When the (110) surface of Hf2RuRh (P4/mmm) (4.5 Å film) is calculated with GGA-PBEsol, the near-Fermi-level density of states (DOS, window half-width ≈ 0.2 eV) is 0.711 states/eV per atom.